Calculated properties

α-quartz SiO2(10-10) with 7.6 vicinal silanols per 100 Å², etch step (*O)3SiF + HF(g) → (*O)2SiF2 + *OH (HF breaking the Si-O back bond), lateral cell size: 1.31 nm²
functional: r2SCAN+rVV10
outward supercell dipole with surface-bound products minus that of the starting surface: -0.16 e Å

wurtzite BeO alloyed with Zn at 25% of the cation sites, zero pressure, one Be36Zn12O48 SQS, single-domain state
functional: DFT-HSE06
remark: not checked against measurements
elastic constant C11: 352 GPa
elastic constant C12: 129 GPa
elastic constant C13: 110 GPa
elastic constant C33: 374 GPa
elastic constant C44: 103 GPa

the gas-phase abstraction Ru(CH3)Cp(CO)2 + Cl → Ru(CH2)Cp(CO)2 + HCl
functional: ωB97M-V//ωB97X-D3(BJ)
remark: this method missed its lab check on transition metals' reaction enthalpies
H(products) − H(reactants) at 298 K: -15.3 kJ/mol
ΔGr at 1 bar and 100 °C: -29.5 kJ/mol
ΔGr at 1 bar and 200 °C: -33.5 kJ/mol
ΔGr at 1 bar and 300 °C: -37.5 kJ/mol
ΔGr at 1 bar and 400 °C: -41.6 kJ/mol

4H-SiC [P63mc], Al on Si's site next to interstitial C, 4H polytype, charge -1, on the Si site with 4 C at 1.88 to 1.89 Å and the C site with 4 Si at 1.88 to 1.90 Å, atom: Si with 5 C at 1.85 to 1.93 Å, 1.9 Å from the defect
functional: r2SCAN ΔSCF
remark: such values missed their lab check; the frozen core may make Si's shifts 10 to 20% too large
Si 2p XPS chemical shift vs. the equivalent site in the defect-free crystal: -0.60 eV
Si 2p core-level binding energy shift relative to the average over Si sites in the perfect crystal: -0.58 eV
initial-state contribution to the Si 2p core-level shift relative to the same site in the perfect crystal: -0.54 eV
final-state term of the Si 2p CLS (referenced to the equivalent site in the defect-free bulk): -0.06 eV

unmodified gold (111), ordered monolayer of the phosphonic acid C11H23O3P (R-PO(OH)2 → RPO3H* + ½ H2, R = undec-10-enyl), 3.43 × 10¹⁴ molecules/cm², 1 per cell
functional: optB88-vdW on rev-vdW-DF2 geometries
remark: not checked against measurements; noisy by about 0.05 eV; without the herringbone reconstruction
φ (uncoated substrate): 5.48 eV

*BH3 → *BH2 + *H on Ru(0001) predosed with boron to 23.6 atoms nm⁻², periodic surface cell of 1.02 square nanometres
functional: rev-vdW-DF2
remark: this method missed its lab check on clean surfaces' barriers; the surface itself rearranges; the layer rearranges into a lower form than its reference; the layer has a lower arrangement that the search missed; the saddle has no imaginary mode on a rigid slab; counts from the reactant's rearranged layer; the top may be too high, as its layer is in a higher form than the reactant's; the search may have missed a lower arrangement of the layer
Ea from the adsorbed reactant: 0.31 eV

SnF4(001), ligand transfer F* + TiCl4 → Cl* + TiFCl3, which hands Cl to a top Sn atom (originally bonded to 6 F; already with 2 Cl in place of as many F), 1.65 nm² cell
functional: transition-state theory on r2SCAN+rVV10
remark: this method missed its lab check on barriers; a higher saddle may lie on the way; a lower path may exist
log10 of the gas-surface reaction rate per open site in s⁻¹ at 1 Torr and 150 °C, gas phase as the initial state: -6.7
log10 of the gas-surface reaction rate per open site in s⁻¹ at 1 Torr and 250 °C, gas phase as the initial state: -5.5
log10 of the gas-surface reaction rate per open site in s⁻¹ at 1 Torr and 350 °C, gas phase as the initial state: -4.7
log10 of the surface reaction rate constant in s⁻¹ at 150 °C, from the adsorbed state: 0.4
log10 of the surface reaction rate constant in s⁻¹ at 250 °C, from the adsorbed state: 2.4
log10 of the surface reaction rate constant in s⁻¹ at 350 °C, from the adsorbed state: 3.8

gas-phase ligand-exchange reaction VCl4 + SiH2I2 → VCl3I + SiH2ClI
functional: ωB97X-D3(BJ)
molar activation entropy from infinitely separated reactants along the doublet reaction path at 1 bar and 298 K: -171.4 J/(mol K)
zero-point energy correction to the activation enthalpy from separated reactants (doublet pathway): 2.8 kJ/mol